{"compound": "LuScO3 (lutetium scandium oxide)", "space_group": "R3m, rhombohedral", "system": "ε_[0001] = +1.5%, uniaxial", "method": "GGA-PBEsol", "minimum optical phonon frequency ω_min at the Γ point (imaginary modes negative) [1/cm]": 117.8}
{"compound": "ZrS2 (zirconium sulfide)", "space_group": "P-3m1, trigonal", "system": "biaxial ε_∥ = -0.5%, (0001) plane", "method": "PBE+D3(BJ)", "volume per atom [Å^3/atom]": 21.6}
{"compound": "hexagonal close-packed Pd", "method": "r²SCAN", "remark": "doubtful", "electronic density of states near the Fermi level (within about 0.2 eV) [states/eV per atom]": 2.226}
{"compound": "inverse spinel NiCo2O4", "space_group": "Imma, orthorhombic", "method": "PBE+U", "a-axis lattice constant [Å]": 5.750, "cell length b [Å]": 5.806, "c-axis lattice parameter [Å]": 8.307}